Calculated properties

| formula | symmetry | method | result |
|---|---|---|---|
| Tl₄MgCl₆ | R3̄c, No. 167 | r²SCAN+rVV10 | nearest neighbours (Mg–Cl) 2.53 Å; nearest neighbours (Tl–Cl) 3.13 Å |
| La₂Pd₅ | Cccm, No. 66 | r2SCAN | nearest neighbours (Pd–Pd) 2.79 Å; nearest neighbours (La–Pd) 2.97 Å |